Simulation summary

- wet-etch step hydrolysing the Ge-H bond of Ge(SiH3)3-H (SiGe cluster model) with acid H3O⁺ in water, 3 more waters included explicitly, 1 mol dm⁻³ etchant, proceeds directly with no adduct: ωB97M-V/SMD//B3LYP-D4 (remark: this method missed its lab check) E_elec(RC) rel. to isolated reactants -22.1 kJ mol⁻¹, electronic energy of the transition state relative to the separated reactants (Ge-O forms, Ge-H breaks and H transfer) 99.5 kJ/mol, E_elec(PC) rel. to isolated reactants 2.6 kJ mol⁻¹
- Si–N bond cleavage in Si(OH)3-N(CH3)SiH3 (a cluster model of SiCN) by OH⁻ in aqueous solution, associative pathway, 3 additional explicit waters, etchant concentration 1 mol/L: ωB97M-V/SMD//B3LYP-D4 (remark: this method missed its lab check) E_elec(RC) rel. to isolated reactants -86.7 kJ mol⁻¹, ΔE‡_el (separated reactants → TS1, Si-O bond formation) -32.4 kJ mol⁻¹, ΔE_el (separated reactants → INT1 adduct) -70.8 kJ mol⁻¹, second-step (H transfer) transition-state electronic energy relative to the reactants at infinite separation -36.3 kJ mol⁻¹, INT2 (adduct) electronic energy relative to infinitely separated reactants -54.7 kJ mol⁻¹, electronic energy of the third transition state (Si–N bond breaking) with respect to the separated reactants -51.5 kJ mol⁻¹